Relaxed structures from a DFT study of these cases:
- Al on Ga's site with added H near the interface of amorphous Al2O3 on amorphous InGaZnO4
- Al on Ga's site near the interface of amorphous Al2O3 on amorphous InGaZnO4

They can include metastable forms and reference structures, such as a clean host or a free molecule. Learned potentials proposed many of the starting structures, and made any amorphous part.

A periodic cell (Al53Ga19HIn20O158Zn20, charge +1), relaxed in r2SCAN:
271
Lattice="11 0 0 0 11 0 0 0 25.6374" pbc="T T T"
O 7.622 9.515 0.207
Ga 8.363 3.792 0.313
O 0.289 9.94 0.251
In 2.531 4.032 0.426
Zn 6.843 0.216 0.62
Zn 3.575 0.486 0.658
O 5.732 7.327 0.719
O 8.989 5.366 1.094
Ga 5.715 5.501 1.096
In 3.567 7.565 1.096
O 1.392 7.732 1.125
In 9.434 9.102 1.101
O 5.56 2.906 1.249
In 10.958 6.166 1.156
O 3.87 5.42 1.261
H 4.526 2.776 1.384
O 3.164 2.275 1.59
O 9.098 2.682 1.591
O 3.368 9.769 1.578
Zn 0.004 2.897 1.651
O 0.456 0.987 1.756
Zn 1.492 9.658 1.839
O 0.973 4.48 2.137
O 5.695 0.267 2.229
O 9.716 7.52 2.559
O 8.909 10.52 2.604
Al 5.922 1.916 2.693
O 6.44 5.494 2.841
Zn 8.508 5.803 2.985
O 4.393 7.68 3.102
Ga 10.482 0.295 3.156
Ga 2.929 1.997 3.409
In 4.406 9.862 3.445
Zn 8.932 2.813 3.529
O 0.498 9.704 3.523
O 7.291 1.9 3.721
O 1.183 6.701 3.694
O 4.731 2.559 3.853
Ga 1.414 4.846 3.933
Zn 5.082 4.622 3.995
Ga 10.848 7.942 3.972
O 2.977 0.31 4.055
O 9.361 4.512 4.248
O 1.702 2.966 4.309
Zn 2.994 7.084 4.322
In 6.115 7.326 4.328
O 6.191 9.398 4.403
In 7.636 10.873 4.354
O 10.146 1.453 4.525
O 3.287 5.124 4.534
O 7.993 6.867 5.03
Zn 1.73 10.152 5.022
O 3.101 8.816 5.15
O 6.242 4.118 5.515
Ga 5.699 2.348 5.582
Zn 0.132 2.847 5.621
O 0.862 4.836 5.825
O 10.743 8.053 5.766
O 8.929 10.109 5.79
O 6.66 0.882 6.013
In 8.319 4.942 5.977
O 5.111 6.767 6.12
In 2.787 3.99 6.34
O 4.1 2.256 6.556
Zn 0.35 6.453 6.715
In 8.781 8.196 6.699
O 0.994 10.677 6.743
In 9.945 0.477 6.963
In 3.984 8.261 6.975
Zn 2.737 0.853 7.119
O 9.709 2.604 7.081
O 1.474 2.488 7.151
Zn 5.662 5.365 7.409
O 9.474 6.21 7.384
O 4.225 10.355 7.368
O 1.855 7.56 7.585
O 7.429 4.444 7.809
O 7.031 8.755 7.801
Ga 0.903 9.155 7.832
In 6.411 10.796 7.762
O 3.99 4.465 7.979
O 8.402 0.388 8.436
In 8.04 2.565 8.547
Ga 4.356 2.691 8.538
O 10.184 8.887 8.454
O 6.025 1.884 8.621
In 0.234 3.071 8.765
Zn 8.555 5.528 9.032
O 3.3 1.146 9.098
O 4.228 8.274 9.095
O 10.897 1.01 9.244
O 5.927 6.068 9.303
O 1.966 9.698 9.325
Ga 3.88 10.166 9.268
Zn 2.267 7.528 9.575
O 9.456 3.838 9.654
In 6.332 8.117 9.674
O 5.672 10.399 9.904
Zn 1.587 0.494 9.978
O 1.657 3.902 10.004
Ga 10.002 7.939 10.069
O 8.329 7.086 10.212
In 9.351 0.214 10.426
O 4.502 3.39 10.378
Ga 4.7 5.254 10.379
O 0.481 6.924 10.377
Zn 5.991 1.365 10.555
O 7.912 1.751 10.659
O 3.189 6.354 10.786
Ga 2.836 2.992 11.177
O 9.748 9.365 11.264
O 2.089 1.378 11.584
In 1.19 5.33 11.614
In 9.141 3.046 11.713
O 3.41 9.343 11.781
O 5.413 5.9 12.047
Zn 7.504 6.372 11.98
Ga 4.221 7.488 11.973
O 5.918 8.435 11.978
O 5.166 1.22 12.262
O 10.971 3.648 12.296
Zn 5.051 10.309 12.306
O 10.071 1.003 12.392
O 8.112 4.658 12.46
O 2.795 4.173 12.566
Ga 0.855 1.247 12.914
Ga 9.801 8.949 13.074
O 8.307 7.789 13.241
Ga 2.287 9.127 13.265
Zn 4.33 4.848 13.437
O 0.537 8.288 13.391
O 3.23 7.368 13.49
O 0.536 5.622 13.63
Ga 5.949 2.01 13.681
O 7.819 2.197 13.737
Ga 6.687 8.457 13.799
O 1.492 10.76 13.817
O 5.871 3.814 14.013
Al 0.031 4 14.097
Al 7.715 4.098 14.083
O 6.262 10.216 14.058
O 0.714 2.345 14.351
O 9.508 10.014 14.545
Al 0.627 7.003 14.628
In 9.316 1.124 14.796
O 9.388 3.825 14.871
O 7.43 5.616 15.055
O 3.077 9.261 15.072
O 5.707 7.632 15.23
O 4.102 5.709 15.319
Al 3.613 7.533 15.305
O 5.329 1.465 15.377
O 10.186 7.283 15.592
Al 1.895 10.469 15.564
O 1.951 6.787 15.725
Al 6.184 10.944 15.671
O 3.036 3.39 15.76
Al 5.793 5.738 15.839
O 0.66 4.257 15.98
Al 2.434 5.052 16.044
Al 8.63 6.526 16.04
Al 9.804 9.027 16.028
Al 1.359 2.51 16.062
O 7.83 0.335 16.222
O 2.211 0.999 16.281
O 8.159 8.29 16.327
O 0.445 9.708 16.343
Al 4.575 2.783 16.381
O 10.481 1.892 16.536
Al 9.755 3.591 16.689
O 5.706 4.139 16.773
O 5.515 9.773 16.794
Al 6.495 8.246 16.939
O 8.907 5.184 17.2
O 8.032 2.849 17.255
O 3.932 7.686 17.271
O 6.625 6.42 17.381
Al 7.237 4.372 17.632
O 2.717 10.197 17.719
Al 7.876 1.182 17.778
O 2.486 5.217 17.819
Al 4.166 9.331 17.838
O 4.267 1.968 17.904
O 1.516 2.603 18.032
Al 2.613 1.073 18.124
Al 0.972 9.616 18.055
Al 2.702 6.887 18.303
O 10.306 3.553 18.497
O 1.354 7.975 18.536
O 10.171 9.128 18.544
O 6.455 0.566 18.636
Al 10.857 1.811 18.624
Al 1.144 4.319 18.653
O 6.724 8.529 18.717
O 0.839 0.228 18.826
O 9.288 0.851 18.776
O 0.117 5.775 18.909
Al 9.443 5.087 19.207
Al 7.191 6.819 19.161
O 7.445 4.786 19.343
O 8.932 6.873 19.323
Al 10.686 7.476 19.267
Al 5.094 1.56 19.452
O 4.531 9.374 19.63
Al 9.467 10.328 19.649
Al 6.36 10.006 19.783
O 3.314 0.938 19.874
O 3.445 6.752 19.912
O 1.881 4.247 20.34
O 0.429 1.938 20.436
O 5.972 2.845 20.446
O 5.946 6.429 20.382
O 7.975 10.193 20.497
Al 0.95 0.219 20.714
Al 4.819 7.796 20.727
Al 6.141 4.664 20.811
O 5.549 0.397 20.87
O 9.733 4.75 20.939
O 2.061 9.779 20.857
Al 3.734 10.525 20.911
Al 2.933 5.502 21.044
O 0.09 7.516 21
O 10.422 10.39 21.09
Al 1.285 3.009 21.472
O 6.167 8.826 21.466
O 4.366 4.62 21.649
Al 6.59 1.694 21.795
Al 0.026 5.816 21.797
Al 1.652 8.189 21.777
O 3.601 8.18 22.023
O 1.792 6.281 22.144
Al 7.588 9.632 22.119
O 8.256 2.363 22.255
Al 8.866 4.206 22.391
O 7.166 4.857 22.361
O 0.983 0.497 22.537
O 2.682 2.478 22.502
O 0.385 3.967 22.62
O 3.839 10.929 22.725
Al 4.129 3.399 22.91
Al 10.593 10.261 22.877
O 6.994 0.13 22.993
O 9.036 9.079 22.997
O 5.606 2.437 23.108
O 9.783 5.952 23.103
Al 2.461 0.869 23.303
O 0.755 8.88 23.279
Al 4.146 7.875 23.65
O 5.013 6.395 23.749
Al 5.338 10.794 23.661
Al 6.573 5.724 23.796
Al 9.274 7.472 23.782
Al 8.658 1.713 23.878
O 9.981 0.551 24.2
O 9.285 3.558 24.222
O 7.586 7.131 24.249
O 5.383 9.108 24.21
Al 0.075 3.952 24.314
O 4.052 3.468 24.685
O 2.829 8.073 24.768
O 2.153 0.561 24.972
Al 5.686 2.587 24.983
Al 1.043 8.421 25.012
O 5.164 0.772 25.137
O 7.458 1.977 25.199
O 0.968 5.193 25.167
O 10.264 7.696 25.242
Al 6.592 8.266 25.192
O 0.587 2.609 25.344
O 6.648 4.583 25.267
Al 0.445 0.767 25.509

A periodic cell (Al53Ga19HIn20O158Zn20, charge +1), relaxed in r2SCAN:
271
Lattice="11 0 0 0 11 0 0 0 25.6374" pbc="T T T"
O 7.575 9.469 0.249
O 0.288 9.876 0.236
Ga 8.36 3.729 0.291
In 2.612 3.943 0.479
Zn 6.981 0.264 0.674
Zn 3.552 0.536 0.675
O 5.745 7.163 0.711
In 9.423 9.05 1.035
Ga 5.715 5.261 1.096
O 8.983 5.283 1.147
In 3.604 7.482 1.082
O 1.409 7.691 1.14
O 5.793 3.154 1.21
In 10.961 6.113 1.175
O 3.863 5.361 1.331
O 9.21 2.587 1.503
Zn 0.12 2.838 1.569
O 3.398 9.807 1.613
O 0.475 0.912 1.722
O 3.061 2.188 1.651
Zn 1.507 9.623 1.819
O 0.959 4.441 2.184
O 5.988 0.405 2.424
O 9.644 7.524 2.544
O 8.832 10.572 2.466
Al 5.811 2.143 2.595
O 6.389 5.49 2.902
Zn 8.458 5.801 2.998
Ga 10.423 0.256 3.061
O 4.283 7.649 3.108
Ga 2.814 1.992 3.442
Zn 9.131 2.884 3.374
O 0.437 9.69 3.489
In 4.249 9.82 3.533
O 7.258 2.409 3.627
O 1.059 6.685 3.706
O 4.626 2.574 3.863
Zn 4.976 4.631 4.005
Ga 1.336 4.841 3.971
Ga 10.752 7.955 3.966
In 7.391 10.823 4.063
O 2.897 0.326 4.154
H 7.032 3.104 4.319
O 9.415 4.535 4.262
Zn 2.87 7.074 4.288
In 6.03 7.247 4.291
O 10.128 1.43 4.443
O 1.626 2.978 4.413
O 6.034 9.313 4.423
O 3.211 5.137 4.587
O 7.918 6.802 5.027
Zn 1.599 10.164 5.049
O 2.953 8.799 5.142
O 6.271 3.973 5.426
O 8.719 10.062 5.505
Ga 5.446 2.309 5.626
Zn 0.057 3.014 5.692
O 6.501 0.853 5.758
O 10.636 8.132 5.765
O 0.826 4.939 5.889
In 8.353 4.882 6.013
O 5.046 6.772 6.139
In 9.724 0.593 6.447
In 2.701 4.074 6.437
O 3.928 2.276 6.623
In 8.646 8.198 6.585
O 0.81 10.771 6.729
O 9.475 2.72 6.839
Zn 0.282 6.559 6.758
In 3.884 8.283 6.947
Zn 2.537 0.929 7.189
O 1.331 2.589 7.246
O 4.147 10.397 7.287
O 9.414 6.279 7.401
Zn 5.636 5.476 7.487
O 1.73 7.692 7.615
In 6.348 10.805 7.58
O 7.353 4.502 7.814
O 7.011 8.79 7.779
Ga 0.785 9.298 7.9
O 4.003 4.486 7.997
O 8.399 0.448 8.101
O 6.02 1.877 8.538
In 8.027 2.591 8.492
Ga 4.351 2.716 8.595
O 10.089 9.057 8.617
In 0.237 3.096 8.95
Zn 8.509 5.55 9.046
O 3.274 1.171 9.118
O 4.177 8.333 9.051
Ga 3.869 10.234 9.187
O 1.939 9.778 9.329
O 5.9 6.139 9.352
O 10.927 1.11 9.507
O 9.396 3.82 9.621
Zn 2.253 7.609 9.592
In 6.295 8.185 9.686
O 5.696 10.409 9.756
O 1.748 3.926 10.045
In 9.319 10.938 9.965
Ga 9.986 7.919 10.146
Zn 1.607 0.489 10.158
O 8.31 7.098 10.233
O 4.544 3.418 10.397
Ga 4.703 5.288 10.443
O 0.485 6.93 10.37
Zn 6.092 1.244 10.518
O 8.031 1.535 10.54
O 3.201 6.422 10.789
Ga 2.896 3.001 11.248
O 9.758 9.398 11.293
In 1.226 5.355 11.627
O 2.159 1.4 11.708
In 9.147 2.832 11.764
O 3.37 9.377 11.828
O 5.888 8.513 11.948
Zn 7.54 6.304 11.994
Ga 4.221 7.535 11.993
O 5.437 5.952 12.082
O 5.205 1.234 12.209
O 10.934 3.694 12.227
O 8.1 4.546 12.386
Zn 4.97 10.346 12.424
O 2.86 4.25 12.558
O 10.104 1.063 12.746
Ga 0.921 1.257 13.054
Ga 9.797 8.968 13.102
O 8.299 7.781 13.203
Ga 2.277 9.122 13.328
O 0.537 8.278 13.405
Zn 4.352 4.914 13.489
O 3.248 7.363 13.514
O 0.588 5.616 13.645
Ga 5.924 2.038 13.668
O 7.784 2.185 13.716
Ga 6.69 8.456 13.773
O 1.52 10.751 13.917
O 5.874 3.836 14.02
Al 0.049 3.997 14.032
Al 7.739 4.075 14.053
O 6.236 10.21 14.06
O 0.998 2.533 14.32
O 9.493 9.949 14.602
Al 0.644 6.992 14.651
In 9.299 1.079 14.787
O 9.431 3.799 14.825
O 7.471 5.6 15.029
O 3.131 9.253 15.098
O 5.742 7.629 15.222
Al 3.65 7.528 15.334
O 5.315 1.463 15.36
O 4.136 5.718 15.361
O 10.206 7.246 15.614
O 1.977 6.792 15.743
Al 1.961 10.45 15.658
Al 6.175 10.944 15.671
O 3.078 3.421 15.826
Al 5.84 5.714 15.84
Al 1.413 2.532 16.074
O 0.665 4.273 16.092
Al 2.448 5.064 16.088
Al 8.642 6.503 16.06
Al 9.839 8.987 16.073
O 7.819 0.32 16.213
O 2.263 1.015 16.304
Al 4.604 2.777 16.406
O 8.192 8.265 16.358
O 0.483 9.67 16.372
O 10.54 1.876 16.45
Al 9.835 3.58 16.658
O 5.758 4.115 16.774
O 5.535 9.766 16.803
Al 6.525 8.241 16.94
O 8.084 2.803 17.232
O 8.932 5.144 17.189
O 3.967 7.676 17.296
O 6.665 6.412 17.366
Al 7.293 4.312 17.626
O 2.738 10.175 17.695
Al 7.908 1.15 17.774
O 4.312 1.948 17.924
O 2.53 5.22 17.857
Al 4.197 9.321 17.858
Al 2.649 1.067 18.142
O 1.544 2.583 18.062
Al 0.994 9.587 18.084
Al 2.745 6.882 18.341
O 10.323 3.511 18.497
O 10.191 9.094 18.55
Al 1.164 4.309 18.636
O 1.386 7.955 18.574
O 6.496 0.538 18.652
Al 10.895 1.791 18.654
O 6.756 8.511 18.723
O 0.878 0.205 18.84
O 9.333 0.81 18.755
O 0.127 5.748 18.893
Al 9.466 5.045 19.213
Al 7.215 6.793 19.15
O 7.475 4.741 19.333
O 8.952 6.834 19.333
Al 10.705 7.44 19.277
Al 5.132 1.525 19.47
O 4.563 9.351 19.642
Al 9.486 10.297 19.656
Al 6.394 9.977 19.798
O 3.354 0.899 19.886
O 3.475 6.74 19.949
O 1.899 4.239 20.339
O 5.967 6.394 20.361
O 0.456 1.911 20.459
O 5.998 2.807 20.465
O 8.004 10.178 20.523
Al 0.983 0.192 20.726
Al 4.856 7.767 20.746
Al 6.169 4.628 20.795
O 5.582 0.359 20.886
O 9.78 4.7 20.942
O 2.091 9.759 20.866
Al 3.777 10.488 20.948
O 0.119 7.474 21.007
Al 2.966 5.472 21.06
O 10.457 10.352 21.085
Al 1.326 2.995 21.471
O 6.207 8.782 21.476
O 4.394 4.576 21.65
Al 6.607 1.657 21.822
Al 0.069 5.774 21.808
Al 1.684 8.161 21.775
O 3.629 8.21 22.025
Al 7.604 9.607 22.146
O 1.837 6.27 22.159
O 8.277 2.33 22.252
O 7.2 4.844 22.321
Al 8.886 4.182 22.388
O 1.007 0.455 22.547
O 2.713 2.438 22.501
O 0.463 3.973 22.627
O 3.893 10.918 22.767
Al 4.163 3.356 22.915
Al 10.62 10.214 22.87
O 7.011 0.094 23.03
O 9.07 9.054 23
O 5.627 2.383 23.144
O 9.799 5.918 23.092
Al 2.487 0.833 23.306
O 0.782 8.835 23.282
Al 4.165 7.884 23.648
Al 6.6 5.731 23.742
O 5.045 6.413 23.676
Al 9.291 7.437 23.765
Al 5.368 10.808 23.759
Al 8.705 1.687 23.865
O 10.002 0.498 24.192
O 9.342 3.518 24.203
O 7.601 7.137 24.229
Al 0.13 3.905 24.316
O 5.376 9.101 24.272
O 4.078 3.462 24.686
O 2.849 8.024 24.783
O 2.172 0.471 24.963
Al 5.725 2.629 25.044
Al 1.063 8.361 25.012
O 6.719 4.573 25.137
O 7.518 1.946 25.188
O 1.003 5.115 25.23
O 10.284 7.623 25.236
Al 6.569 8.196 25.226
O 5.217 0.785 25.256
O 0.645 2.529 25.291
Al 0.461 0.698 25.471

A periodic cell (Al53Ga19HIn20O158Zn20, charge +1), relaxed in r2SCAN:
271
Lattice="11 0 0 0 11 0 0 0 25.6374" pbc="T T T"
Ga 8.333 3.745 0.305
O 7.578 9.488 0.262
O 0.302 9.943 0.262
In 2.482 4.088 0.357
Zn 6.847 0.229 0.627
Zn 3.635 0.38 0.628
O 5.715 7.204 0.691
Ga 5.682 5.336 1.105
O 8.963 5.332 1.081
In 3.581 7.519 1.097
O 1.388 7.706 1.122
In 9.424 9.112 1.101
O 5.64 3.028 1.249
In 10.918 6.17 1.15
O 3.825 5.382 1.289
H 4.094 2.647 1.491
O 3.16 2.273 1.597
O 9.102 2.659 1.594
O 3.366 9.723 1.585
Zn 10.992 2.913 1.654
O 0.491 1.012 1.76
Zn 1.49 9.61 1.848
O 0.967 4.495 2.117
O 5.612 0.338 2.182
Al 5.912 1.994 2.636
O 9.697 7.512 2.555
O 8.916 10.541 2.594
O 6.424 5.492 2.858
Zn 8.478 5.773 2.961
Ga 10.496 0.309 3.14
O 4.395 7.677 3.105
In 4.417 9.867 3.436
Ga 2.936 1.987 3.477
Zn 8.902 2.805 3.525
O 0.486 9.7 3.52
O 7.249 1.903 3.723
O 1.178 6.707 3.703
O 4.712 2.576 3.843
Ga 1.407 4.851 3.92
Zn 5.071 4.637 4.018
Ga 10.827 7.935 3.97
O 2.963 0.29 4.052
O 9.341 4.506 4.241
O 1.665 2.963 4.278
Zn 2.993 7.086 4.323
In 6.125 7.33 4.309
O 6.223 9.408 4.34
In 7.657 10.895 4.363
O 10.125 1.453 4.513
O 3.269 5.12 4.542
O 7.991 6.877 5.046
Zn 1.717 10.121 5.024
O 3.112 8.817 5.151
O 6.235 4.112 5.525
Ga 5.702 2.339 5.562
Zn 0.109 2.844 5.615
O 0.847 4.828 5.814
O 10.741 8.057 5.765
O 8.93 10.114 5.807
O 6.656 0.875 6.018
In 8.312 4.95 5.974
O 5.116 6.766 6.108
In 2.773 3.995 6.348
O 4.092 2.255 6.537
Zn 0.347 6.45 6.706
In 8.777 8.196 6.704
O 1 10.67 6.745
In 9.951 0.464 6.995
In 3.992 8.255 6.976
Zn 2.736 0.849 7.115
O 1.466 2.485 7.14
O 9.705 2.59 7.087
Zn 5.661 5.362 7.404
O 9.478 6.21 7.385
O 4.227 10.351 7.369
O 1.857 7.552 7.582
O 7.432 4.447 7.81
O 7.026 8.754 7.805
Ga 0.907 9.147 7.833
In 6.408 10.796 7.771
O 3.987 4.462 7.975
O 8.394 0.384 8.452
In 8.036 2.566 8.548
Ga 4.352 2.688 8.53
O 10.186 8.888 8.454
O 6.021 1.884 8.619
In 0.233 3.066 8.763
Zn 8.562 5.527 9.032
O 3.293 1.147 9.091
O 4.227 8.271 9.096
O 10.893 1.001 9.24
O 5.921 6.064 9.3
O 1.967 9.694 9.327
Ga 3.878 10.163 9.268
Zn 2.267 7.522 9.574
O 9.457 3.835 9.654
In 6.33 8.112 9.677
O 5.663 10.404 9.912
Zn 1.584 0.489 9.979
O 1.656 3.897 10.001
Ga 10.002 7.939 10.069
O 8.329 7.084 10.212
In 9.344 0.217 10.436
O 4.501 3.385 10.373
Ga 4.701 5.25 10.382
O 0.48 6.923 10.376
Zn 5.983 1.377 10.557
O 7.906 1.758 10.663
O 3.188 6.351 10.788
Ga 2.836 2.987 11.175
O 9.749 9.365 11.264
O 2.085 1.374 11.582
In 1.192 5.328 11.614
In 9.142 3.049 11.714
O 3.408 9.341 11.785
O 5.413 5.899 12.048
Zn 7.504 6.372 11.983
Ga 4.22 7.486 11.975
O 5.917 8.434 11.978
O 5.162 1.223 12.266
O 10.971 3.651 12.297
Zn 5.052 10.309 12.3
O 10.072 1.006 12.392
O 8.112 4.659 12.463
O 2.799 4.17 12.561
Ga 0.857 1.244 12.919
Ga 9.802 8.946 13.074
O 8.305 7.791 13.24
Ga 2.288 9.126 13.271
Zn 4.329 4.846 13.441
O 0.537 8.286 13.393
O 3.23 7.367 13.494
O 0.545 5.619 13.633
Ga 5.947 2.01 13.685
O 7.817 2.196 13.74
Ga 6.685 8.458 13.801
O 1.491 10.758 13.824
O 5.872 3.814 14.014
Al 0.034 3.998 14.098
Al 7.716 4.098 14.086
O 6.26 10.217 14.059
O 0.726 2.349 14.35
O 9.509 10.015 14.543
Al 0.628 7 14.63
In 9.311 1.124 14.803
O 9.39 3.822 14.87
O 7.431 5.615 15.056
O 3.075 9.258 15.076
O 5.708 7.633 15.232
O 4.104 5.708 15.322
Al 3.613 7.532 15.31
O 5.328 1.466 15.382
O 10.184 7.28 15.591
Al 1.895 10.466 15.573
O 1.952 6.786 15.729
Al 6.183 10.943 15.673
O 3.038 3.39 15.766
Al 5.794 5.738 15.842
O 0.66 4.256 15.986
Al 2.434 5.052 16.049
Al 8.628 6.526 16.046
Al 9.804 9.026 16.023
Al 1.361 2.508 16.066
O 7.829 0.331 16.227
O 2.212 0.997 16.287
O 8.161 8.292 16.329
Al 4.575 2.781 16.389
O 0.441 9.706 16.352
O 10.482 1.89 16.532
Al 9.759 3.589 16.691
O 5.707 4.138 16.776
O 5.513 9.773 16.797
Al 6.498 8.249 16.942
O 8.908 5.18 17.2
O 8.034 2.843 17.255
O 3.934 7.685 17.275
O 6.63 6.423 17.38
Al 7.24 4.366 17.633
O 2.715 10.193 17.722
Al 7.878 1.178 17.784
O 2.488 5.217 17.823
Al 4.167 9.33 17.845
O 4.267 1.964 17.91
O 1.516 2.602 18.037
Al 2.613 1.069 18.131
Al 0.97 9.613 18.066
Al 2.704 6.886 18.309
O 10.305 3.549 18.5
O 1.354 7.971 18.541
O 6.457 0.563 18.644
Al 10.859 1.81 18.635
O 10.177 9.128 18.564
Al 1.145 4.319 18.655
O 6.728 8.531 18.72
O 0.842 0.228 18.833
O 9.291 0.849 18.782
O 0.116 5.772 18.912
Al 9.443 5.084 19.212
Al 7.193 6.82 19.161
O 7.445 4.782 19.342
O 8.933 6.869 19.325
Al 10.687 7.473 19.274
Al 5.093 1.555 19.459
O 4.536 9.373 19.637
Al 9.47 10.329 19.662
Al 6.363 10.005 19.79
O 3.318 0.93 19.881
O 3.445 6.756 19.92
O 1.885 4.248 20.339
O 0.434 1.938 20.445
O 5.967 2.844 20.448
O 5.944 6.431 20.375
O 7.978 10.185 20.505
Al 0.955 0.221 20.725
Al 4.822 7.795 20.736
Al 6.136 4.663 20.803
O 5.553 0.395 20.882
O 9.736 4.744 20.944
O 2.057 9.777 20.859
Al 3.734 10.515 20.924
Al 2.935 5.502 21.046
O 0.089 7.511 21.008
O 10.423 10.4 21.105
Al 1.296 3.011 21.473
O 6.168 8.825 21.481
O 4.365 4.614 21.64
Al 6.58 1.702 21.805
Al 0.029 5.81 21.807
Al 1.652 8.188 21.781
O 3.598 8.202 22.024
O 1.798 6.284 22.148
Al 7.593 9.629 22.129
O 8.253 2.353 22.245
O 7.167 4.862 22.34
Al 8.851 4.193 22.382
O 2.693 2.474 22.498
O 0.997 0.492 22.552
O 0.404 3.975 22.619
O 3.849 10.925 22.738
Al 4.136 3.401 22.911
Al 10.602 10.26 22.889
O 7.006 0.129 23.006
O 9.042 9.082 23.006
O 5.613 2.451 23.127
O 9.782 5.948 23.111
Al 2.476 0.874 23.313
O 0.76 8.876 23.288
Al 4.145 7.882 23.648
O 5.008 6.4 23.692
Al 5.351 10.794 23.673
Al 6.567 5.731 23.773
Al 9.266 7.47 23.784
Al 8.654 1.693 23.866
O 9.995 0.552 24.21
O 9.28 3.54 24.207
O 7.577 7.136 24.24
O 5.374 9.107 24.246
Al 0.048 3.961 24.302
O 4.027 3.485 24.685
O 2.83 8.057 24.775
O 2.179 0.578 24.991
Al 5.689 2.636 25.032
Al 1.044 8.409 25.018
O 5.174 0.793 25.133
O 0.916 5.231 25.139
O 7.474 1.958 25.199
O 6.647 4.559 25.196
O 10.248 7.708 25.249
Al 6.569 8.225 25.225
O 0.612 2.636 25.343
Al 0.468 0.775 25.52
